DFT-r2SCAN run on Ni2VSn (space group C2/m) finished: formation enthalpy = -0.13 eV/atom
r2SCAN+rVV10 run on CuNpCl6 (space group C2/m), 237Np Mössbauer spectrum finished: δ(Np) relative to NpAl2 = -5 mm/s